Compound	Symmetry	Case	Method	Remark	300 K Seebeck coefficient when doped to 1e+18 carriers per cubic centimeter [uV/K]	300 K Seebeck coefficient when doped to 1e+19 carriers per cubic centimeter [uV/K]	300 K Seebeck coefficient when doped to 1e+20 carriers per cubic centimeter [uV/K]	300 K Seebeck coefficient when doped to 1e+21 carriers per cubic centimeter [uV/K]
lanthanum rhenium oxide (La$_2$ReO$_5$)	I4/m	electrons in the conduction band	HSE06 with spin–orbit coupling	-	-613	-415	-225	-77
MgGa2Se4	I-4	holes	r²SCAN with spin–orbit coupling	-	575	378	194	69
BaY2Si2O7F2	P-1	holes	r²SCAN with spin–orbit coupling	The holes are so heavy that they may hop rather than move in bands, which the calculation assumes	702	504	305	107
Ag$_5$AsSe$_4$	P1	electrons in the conduction band	HSE06 with spin–orbit coupling	-	-438	-250	-102	-52